* Fe1 Mg4 Rh5 (space group P4/mmm, tetragonal): r²SCAN formation energy -0.4 eV/atom
* As1 Cd2 Ga1 S2 (space group Pmn2₁, orthorhombic): r²SCAN+rVV10 formation energy -0.7 eV/atom
* Cd2 In1 Na1 O4 (space group C222₁, orthorhombic), temperature: 300: Boltzmann equation in PET-MAD, on a structure that the potential relaxed and DFT didn't share of the heat-carrying phonons' scattering that is by four-phonon collisions at 300 K by the Boltzmann equation in a learned potential 5.2 %, free path beyond which half of the heat is carried at 300 K by the Boltzmann equation in a learned potential 93.8 nm, lattice thermal conductivity along a at 300 K by the Boltzmann equation in a learned potential 4.33 W/(m K), lattice thermal conductivity along b at 300 K by the Boltzmann equation in a learned potential 3.64 W/(m K), lattice thermal conductivity along c at 300 K by the Boltzmann equation in a learned potential 5.14 W/(m K)
* La3Mg2TaO9 (space group P21/c): r²SCAN bulk modulus 144 GPa
* Li3MnAl3O8 (space group R-3m): r²SCANh formation energy -2.8 eV/atom
* kyanite (Al₂SiO₅), temperature: 300: Boltzmann equation in the hybrid HSE06 mean lattice thermal conductivity at 300 K by the Boltzmann equation in HSE06 22.06 W/(m K), lattice thermal conductivity in its worst direction at 300 K by the Boltzmann equation in HSE06 20.10 W/(m K), ratio of the best direction's lattice thermal conductivity to the worst's at 300 K by the Boltzmann equation in HSE06 1.26, mean width of the phonons, as a share of their frequency, at 300 K by the Boltzmann equation in HSE06 0.80 %, share of the lattice thermal conductivity that is tunnelling between modes at 300 K by the Boltzmann equation in HSE06 3.92 %; vs observed: thermal conductivity 14.18 W/(m K) (kyanite, 295 K)
* Al3 Ga1 N4(210) surface (space group Pmn2₁, orthorhombic): r²SCAN surface energy 2.3 J/m2
* Al1 P1 Te2 Zn2 (space group Cmc2₁, orthorhombic): r²SCAN formation energy -0.6 eV/atom
* ScNbB4 (space group Immm): r²SCAN phonon-limited resistivity at 300 K 8 μΩ cm
* Al5 Nb2 Zn1(101) surface (space group P4/mmm, tetragonal): r²SCAN surface energy 2.0 J/m2
* B1 O3 Yb1(010) surface (space group C2/c, monoclinic): r²SCAN surface energy 0.9 J/m2
* Cu2SiTe3 (space group Cc), temperature: 900, bands: hse06, carriers: electrons, doping: 19: strained cells' levels (r²SCAN, without spin-orbit coupling) electrons' deformation potential 4.5 eV
* O8 W1 Zn1 Zr2(110) surface (space group P1̄, triclinic): r²SCAN surface energy 0.8 J/m2
* Na5 Sb1(010) surface (space group Pmmn, orthorhombic): r²SCAN work function 2.4 eV
* Au2 Mg1 O4 (space group I4₁/amd, tetragonal): r²SCAN volume 14 Å³/atom
* Ge1 In1 Se3 (space group P3̄1m, trigonal): HSE computed least direct gap 1.71 eV